DFT results

r²SCAN predicts that strontium lanthanum tantalum oxide (Sr3LaTa3O12) (R3m) (remark: has imaginary modes) has a high-frequency dielectric constant of 4.55, an optical refractive index of 2.13, an optical birefringence of 0.060, a reflectance R (hν < E_g) of 0.131, an electronic dipole polarizability of 32.3 Å³ per formula unit and a highest LO frequency of the IR-active modes of 895 cm^-1.

r²SCAN gives C15 CaPt2 a phonon energy at 50% accumulation of the 77 K electrical resistivity of 9.5 meV.